First-principles data

Calculations on Fe12Pt2SiGe (I4/mmm, #139) with LDA (remark: doubtful: it includes the strain energy of another functional's geometry) yield a heat of formation of -0.07 eV/atom.

Calculations on NbMoS3 (P2_1/m, #11) with rVV10 (remark: doubtful: it includes the strain energy of another functional's geometry) yield a heat of formation of -1.02 eV/atom.

With PET-OMat-S (machine-learned potential), we obtain for Ga3AlP2As2 (R3m, #160) a heat of formation of -0.40 eV/atom.

With r²SCAN, we obtain for NbS2Cl2 (C2/m, #12) (remark: doubtful: it includes the strain energy of another functional's geometry) a heat of formation of -1.25 eV/atom.